{"compound": "[Y(C₄H₄O₆)(H₂O)₅]⁺ cation in water", "system": "dodecahedral, singlet, ligand bound by 1 alcohol OH and 2 carboxyl O, protonated at alcohol O and coordinated alcohol O; ligand, in any protonation state: L-tartrate", "method": "ωB97M-V/SMD//B3LYP-D4 with 12 explicit outer waters", "total intrinsic atomic orbital charge on the outer waters [e]": 0.40}
{"compound": "the gas-phase dissociation C2F3Br⁻ → CFBrCF⁻ + F", "system": "parent molecule: bromotrifluoroethylene", "method": "ωB97M-V//ωB97X-D3(BJ)", "remark": "not checked against measurements", "dissociation energy at 0 K [eV]": 3.46}
{"compound": "Cr_Se defect in a free-standing 2H-MoSe₂ monolayer", "method": "r2SCAN+rVV10 with spin–orbit coupling", "remark": "such values missed their lab check", "transition level above valence band (+1/0) [eV]": 0.08, "transition level below conduction band (+1/0) [eV]": 1.38, "transition level relative to the vacuum level (+1/0) [eV]": -5.40, "transition level above valence band (0/-1) [eV]": 0.95, "transition level below conduction band (0/-1) [eV]": 0.51, "transition level relative to the vacuum level (0/-1) [eV]": -4.53}
{"compound": "hydroxylated (1̄11) surface of monoclinic ZrO₂, with 4.5 bridging OH groups per nm²", "system": "reaction Ru(chd)(CO)3 → Ru(chd)(CO)2* + CO (Ru(chd)(CO)3 = tricarbonyl(1,3-cyclohexadiene)ruthenium), surface cell area 1.33 nm²", "method": "r2SCAN+rVV10", "Ru-O distance at the transition state (a bond that the reaction forms) [Å]": 2.54, "Ru-C distance at the transition state (a bond that the reaction breaks) [Å]": 2.48, "lower bound on the transition state's imaginary frequency [cm-1]": 122, "zero-point correction to the transition-state energy (relative to the separated reactants) [eV]": -0.02}
{"compound": "Si substituting for Mo at the coincidence interface of tetragonal MoSi2(110) with Ta-terminated WC-type TaN(0001)", "system": "one antisite atom per 0.71 nm², matched at 4:9 surface cells, rotated by 0.1°, TaN strained by 2.8% and 2.5%", "method": "r2SCAN meta-GGA", "remark": "not checked against measurements; an idealized interface, with no sites tried inside the TaN", "segregation energy from a substitutional site in bulk MoSi2 (negative if bound) (most stable site) [eV]": -4.16}
{"compound": "Ru(0001) with an ordered (2×2) adlayer of hcp-site O at θ = 1/4", "system": "reaction Ru(dmbd)(CO)3 → C9H9O3Ru* + H* (dissociative adsorption; dmbd = 2,3-dimethylbutadiene), 1.01 nm² supercell", "method": "r2SCAN+rVV10", "zero-point correction to the activation barrier (from the adsorbed state) [eV]": -0.19, "zero-point correction to the transition-state energy (relative to the separated reactants) [eV]": -0.18, "zero-point correction to the adsorption energy before reaction [eV]": 0.01, "zero-point correction to the reaction energy (from the separated reactants to the product) [eV]": -0.13}
{"compound": "hexagonal sodium thallide", "space_group": "No. 194", "system": "geometry optimized at the r²SCAN level", "method": "r2SCAN with spin–orbit coupling + Boltzmann transport with a constant mean free path", "remark": "the same calculation in r2SCAN missed its lab check; its Fermi surface is small, so slight doping could change this greatly; so anisotropic that a polycrystal's value can lie far from the mean", "ordinary weak-field Hall coefficient at 295 K (negative if electron-like) (field along a) [×10⁻¹⁰ m³/C]": 216, "ordinary weak-field Hall coefficient at 295 K (negative if electron-like) (field along c) [×10⁻¹⁰ m³/C]": -12.7, "ordinary weak-field Hall coefficient at 295 K (negative if electron-like) (averaged over directions) [×10⁻¹⁰ m³/C]": 139}
{"compound": "cubic cobalt aluminide", "space_group": "No. 221", "system": "freestanding nanowire (growth direction [110], diameter 0.93 nm), wire stoichiometry Al₁₂Co₁₂, 24 atoms in the 1D unit cell, temperature 300 K, axial current flow", "method": "DFT (PBEsol)", "remark": "not checked against measurements", "ballistic conductance (Fermi level shifted by -0.2 eV) [G₀]": 6.76, "ballistic conductance (Fermi level shifted by -0.1 eV) [G₀]": 5.74, "ballistic conductance (Fermi level shifted by +0.1 eV) [G₀]": 6.30, "ballistic conductance (Fermi level shifted by +0.2 eV) [G₀]": 5.52}